monoclinic Al4GaInN6 (space group Pm, #6) by TPSS => energy of mixing from InGa5N6 and InAl5N6 in the Pm structure -1.465 meV/atom